Task: estimate the r2SCAN+rVV10 result for HfZr2N (Cmc21).
Answer: theoretical density 8.77 g cm⁻³, E_hull (compound itself excluded from the hull) 18 meV per atom, E_coh per atom 6.93 eV atom⁻¹ and DOS at EF 0.61 per eV per atom

Q: What does r2SCAN+rVV10 give for CuPtSbS2 (Cmc21)?
A: The theoretical density is 7.81 g cm⁻³, the E_hull (compound itself excluded from the hull) is -31 meV per atom, the E_coh per atom is 4.30 eV atom⁻¹ and the DOS at EF is 0.06 per eV per atom.

Task: estimate the r²SCAN result for Cu3BeSe4 (I-42m).
Answer: theoretical density 5.52 g cm⁻³, E_hull (compound itself excluded from the hull) 39 meV per atom, E_coh per atom 3.55 eV atom⁻¹ and DOS at EF 0.53 per eV per atom

Q: What does r2SCAN+rVV10 give for Ba2SbH (P4/nmm)?
A: The theoretical density is 5.21 g cm⁻³, the E_hull (compound itself excluded from the hull) is -34 meV per atom and the E_coh per atom is 3.52 eV atom⁻¹.

Q: What does r²SCAN give for ilmenite-type ZnGeO3 (R-3)?
A: The theoretical density is 6.26 g cm⁻³, the E_hull (compound itself excluded from the hull) is 16 meV per atom and the E_coh per atom is 4.53 eV atom⁻¹.

Q: What does r²SCAN give for Zr2Zn2Al (I4/mmm)?
A: The theoretical density is 6.37 g cm⁻³, the E_hull (compound itself excluded from the hull) is 91 meV per atom, the E_coh per atom is 3.94 eV atom⁻¹ and the DOS at EF is 0.51 per eV per atom.

Q: What does r²SCAN give for Ti6O (P-31m)?
A: The theoretical density is 4.72 g cm⁻³, the E_hull (compound itself excluded from the hull) is 12 meV per atom, the E_coh per atom is 5.28 eV atom⁻¹ and the DOS at EF is 0.62 per eV per atom.

Q: What does r2SCAN+rVV10 give for Ti5Te4 (I4/m) (nonmagnetic calculation)?
A: The theoretical density is 6.49 g cm⁻³, the E_coh per atom is 4.63 eV atom⁻¹ and the DOS at EF is 0.677 per eV per atom.

Task: estimate the r2SCAN+rVV10 result for Pb2S5 (P1).
Answer: theoretical density 5.58 g cm⁻³, E_hull (compound itself excluded from the hull) 92 meV per atom and E_coh per atom 3.37 eV atom⁻¹

Task: estimate the r²SCAN result for Fe5Sn2B (I4/mcm).
Answer: theoretical density 7.97 g cm⁻³, E_hull (compound itself excluded from the hull) 276 meV per atom, E_coh per atom 4.32 eV atom⁻¹ and DOS at EF 0.51 per eV per atom

Task: estimate the r²SCAN result for La4Bi2O (I4/mmm).
Answer: theoretical density 7.78 g cm⁻³, E_hull (compound itself excluded from the hull) 87 meV per atom, E_coh per atom 4.89 eV atom⁻¹ and DOS at EF 0.60 per eV per atom

Task: estimate the r²SCAN result for La2Rh3Bi2 (I213).
Answer: theoretical density 9.65 g cm⁻³, E_hull (compound itself excluded from the hull) -27 meV per atom, E_coh per atom 4.87 eV atom⁻¹ and DOS at EF 0.43 per eV per atom

Q: What does PBE0 give for MnZr8Si7O32 (C2)?
A: The theoretical density is 5.25 g cm⁻³ and the E_hull (compound itself excluded from the hull) is 94 meV per atom.

Experiment gives CsGeTaS5 (P-1) a density of 4.363 g/cm³ (triclinic, calculated from X-ray cell).
Q: What does r2SCAN+rVV10 give for CsGeTaS5 (P-1)?
A: The theoretical density is 4.38 g cm⁻³, the E_hull (compound itself excluded from the hull) is -21 meV per atom and the E_coh per atom is 4.60 eV atom⁻¹.

Q: What does r2SCAN+rVV10 give for KBaVO4 (Pnma)?
A: The theoretical density is 4.15 g cm⁻³, the E_hull (compound itself excluded from the hull) is -28 meV per atom and the E_coh per atom is 5.69 eV atom⁻¹.

Task: estimate the r²SCAN result for CaCu2O2 (I41/amd).
Answer: theoretical density 5.07 g cm⁻³, E_hull (compound itself excluded from the hull) 71 meV per atom and E_coh per atom 4.65 eV atom⁻¹